r2SCAN gives tetragonal GaZn2CoBa (P4/mmm) an ε″ (interband, 3 eV) of 15 and an ε″ (interband, 5 eV) of 7.0. r2SCAN predicts that trigonal Eu2H3Cl (P-3m1) has a mean atoms-in-molecules (AIM) charge on Eu of 1.45 e, a mean atoms-in-molecules (AIM) charge on H of -0.68 e and a mean atoms-in-molecules (AIM) charge on Cl of -0.85 e. r2SCAN+rVV10 gives tetragonal NbPS6 (I4_1/acd) an E_f of -0.61 eV atom⁻¹. r2SCAN gives tetragonal GaZnAu2Ba (I-4m2) a Zn NQCC (absolute value) of 7.72 MHz, a highest-frequency Zn NQR line of 2.32 MHz, a principal component of the electric field gradient at the gallium site of -2.52 ×10²¹ V/m², a Ga quadrupolar asymmetry parameter ηQ of 0.00, a Ga NQCC (absolute value) of 10.4 MHz and a highest-frequency Ga NQR line of 5.21 MHz.